Simulation summary

crystal & symmetry & method & absorption of a small sphere in water (400 to 700 nm) [μm²/μm³] & absorption of a small sphere in water (700 to 1350 nm) [μm²/μm³] \\
\hline
Sc$_6$SiTe$_3$Se$_2$ & C2/m, monoclinic & r²SCAN & 15 & 11 \\